Calculated properties

1. the reaction MeCpH* → (MeCp)* + H* on Ru(0001), MeCpH: 1-methylcyclopentadiene: RPBE//rev-vdW-DF2 energy barrier for the surface reaction from the adsorbed initial state 0.31 eV, transition-state energy referenced to the vapour-phase reactant -0.37 eV